DFT results

anatase titanium dioxide (space group I4_1/amd), biaxial ε_∥ = +0.5%, (110) plane by GFN1-xTB (tight binding) (remark: doubtful) => electron effective mass 1.05 m_e [experiment: unstrained TiO2 (anatase, I41/amd): electron mass = 1 m_e (single crystal)]
ordered Ba0.5Sr0.5ZrO3 (space group Fm-3m), -2.4% equibiaxial strain in (001), other strain components zero by DFT (LDA) => electron effective mass 0.45 m_e
Ba2BiTaO6 (space group Pmm2), with the lattice vectors of Pb2BiTaO6 by rev-vdW-DF2 => electron effective mass 1.01 m_e
MoSSe, ultrathin sheet, isotropic in-plane strain of +3% by vdW-DF-cx => electron effective mass 0.47 m_e
Cs2CaH2Cl2 (space group P4/mmm), with the lattice vectors of Rb2CaH2Cl2 by PBE+D4 => electron effective mass 1.28 m_e
Cu2ClBr (space group P3m1), +1.6% biaxial strain in the (0001) plane by DFT-PBE => electron effective mass 0.17 m_e
Cd6Te5Se (space group P31m), +2.4% equibiaxial strain in (0001), other strain components zero by DFT-PBE => electron effective mass 0.04 m_e
ScGaO3 (space group Cm) by DFT (LDA) => electron effective mass 0.43 m_e
AlP (aluminum phosphide) (space group R-3m), pressurized to 12 GPa by revPBE+D3(BJ) => electron effective mass 0.19 m_e
3R-tungsten disulfide, -2.25% equibiaxial strain in (0001), other strain components zero by PBE+D3(BJ) => electron effective mass 0.45 m_e
ordered Al0.5In1.5O3 (space group R3) by LAK => electron effective mass 0.26 m_e
hexagonal boron nitride, biaxial ε_∥ = -1%, (0001) plane by DFT-PBE => electron effective mass 0.51 m_e
ScPS4 (scandium thiophosphate) (space group I-4) by DFT (LDA) => electron effective mass 1.46 m_e
Ga5AlP2As4 (space group R3), pressurized to 2 GPa by DFT-PBEsol => electron effective mass 0.13 m_e
Ba2TiPbO6 (space group Amm2), +1.5% biaxial strain in the (001) plane by DFT-PBE => electron effective mass 0.73 m_e
ordered AlSb0.2As0.8 (space group R3m) by DFT-PBEsol => electron effective mass 0.32 m_e